DFT results

When Ge incorporated on the Si sublattice (GeSi) (5-fold site) in IrYSi3 (I4mm) (1 of 15 replaced) is calculated with r2SCAN, the lattice constant a is 4.184 Å, the lattice constant c is 9.809 Å, the mean distance from the doped site to its 5 nearest neighbours is 2.586 Å and the change in volume per atom is 0.766 %.